compound & case & theory & remark & log10 of the equilibrium fractional coverage by the intact molecule at 400 °C, ignoring reactions \\
\hline
a-SiO$_2$ (4.1 OH/nm²) & MoO2Cl2 adsorbed on a full inhibitor layer of trimethoxy(propyl)silane (bound by Si(nPr)(OMe)3 + H* → SiC5H13O2* + CH4O; 2.8 per nm²), less one molecule per cell,, lateral cell area 1.45 nm², under 10 Pa of gas & transition-state theory on HSE06-D3(BJ)//r2SCAN+rVV10 & not checked against measurements; one patch of a glass that a learned potential made; the slab has a lower form; with estimated vibrations & -6.8 \\